First-principles data

[r²SCAN+rVV10] PdSb2S4 (P21/c): bulk modulus B = 34 GPa
[r²SCAN] TlZnGaO4 (R3m): electron occupation of the 4s subshell per gallium atom = 0.5, occupied Ga 4s band centre relative to the VBM = -5.92 eV, electron occupation of the 4p subshell per gallium atom = 0.8, occupied Ga 4p band centre relative to the VBM = -3.87 eV, electron occupation of the 2p subshell per oxygen atom = 5.0, occupied O 2p band centre relative to the VBM = -2.53 eV
[r²SCAN] La2RhPt3Al4 (P-4m2): calculated energy band gap = 0.00 eV
[r²SCAN] Mn2RhSi (I-4m2): maximum spin moment within an atomic sphere = 3.55 Bohr magnetons
[r²SCAN] ScMn6Fe6 (Immm): magnetic moment = 0.00 μB per atom
[r²SCAN] Ni2Rh3Pt (C2/m): Ni 3d PDOS at E_F (states/eV/Ni atom) = 1.12, Rh 4d PDOS at E_F (states/eV/Rh atom) = 1.21, Pt 5d PDOS at E_F (states/eV/Pt atom) = 0.68
[r²SCAN] Ca6Tl5Sn (Cmmm): mean Bader charge on calcium atoms = 1.33 e, mean Bader charge on thallium atoms = -1.27 e, mean Bader charge on tin atoms = -1.67 e
[r²SCAN] LiEu2H4 (I4/mmm): mean Bader atomic volume of lithium = 3.2 Å³, mean Bader atomic volume of europium = 21.9 Å³, mean Bader atomic volume of hydrogen = 10.2 Å³